We ran DD-RSH-CAM with spin-orbit coupling on rhombohedral Ba2 Cl1 P1 (R-3m, no. 166) and found that its calculated bandgap difference (lowest direct − fundamental, DD-RSH-CAM) is 0.00 eV.
When cotunnite-type CaCl2 (Pnma, no. 62) is calculated with DD-RSH-CAM, the calculated bandgap difference (lowest direct − fundamental, DD-RSH-CAM) is 0.02 eV.
We ran DD-RSH-CAM with spin-orbit coupling on NaCaY2F9 (P63) and found that its calculated bandgap difference (lowest direct − fundamental, DD-RSH-CAM) is 0.01 eV.
When tetragonal Ag1 I2 Na1 (P4/mmm, no. 123) is calculated with DD-RSH-CAM with spin-orbit coupling, the calculated bandgap difference (lowest direct − fundamental, DD-RSH-CAM) is 0.67 eV.
We ran DD-RSH-CAM on cristobalite-type BPO4 (I-4) and found that its calculated bandgap difference (lowest direct − fundamental, DD-RSH-CAM) is 0.16 eV.
When InBr (Pm-3m) is calculated with DD-RSH-CAM with spin-orbit coupling, the calculated bandgap difference (lowest direct − fundamental, DD-RSH-CAM) is 0.05 eV.
We ran DD-RSH-CAM with spin-orbit coupling on orthorhombic ZnSnN2 (Pna21) and found that its calculated bandgap difference (lowest direct − fundamental, DD-RSH-CAM) is 0.00 eV.
When trigonal B2 F7 Tl1 (P31, no. 144) is calculated with DD-RSH-CAM with spin-orbit coupling, the calculated bandgap difference (lowest direct − fundamental, DD-RSH-CAM) is 0.10 eV.